{"formula": "ZrNb2WC4", "sg": "R3m, rhombohedral", "xc": "HSE06", "density of states within about 0.2 eV of the Fermi level [states/eV per atom]": 0.251}